Calculated properties

## diamond cubic Si [Fd-3m], As on Si's site next to Se on Si's site, charge 0, spin 1/2, about C3v symmetry, nucleus: Si with 4 Si at 2.36 Å, 4.46 Å from the atom with the most spin, mean of 3 alike
HSE06 results
remark: probably depends on the cell's size; the isotropic part lacks core polarization
²⁹Si principal hyperfine coupling constant (smallest in magnitude): -12.9 MHz
intermediate-magnitude principal value of the ²⁹Si hyperfine tensor: -13.1 MHz
²⁹Si A-tensor eigenvalue of greatest magnitude: -13.2 MHz

## 4H-SiC [P63mc], interstitial Mo, 4H polytype, charge +3, spin 3/2, about C3v symmetry, nucleus: Si with 4 C at 1.88 to 1.91 Å, 3.69 Å from the atom with the most spin, mean of 3 alike
HSE06 results
remark: the ground state is unsure; the isotropic part lacks core polarization
²⁹Si principal hyperfine coupling constant (smallest in magnitude): -1.96 MHz
intermediate-magnitude principal value of the ²⁹Si hyperfine tensor: -2.12 MHz
²⁹Si A-tensor eigenvalue of greatest magnitude: -3.80 MHz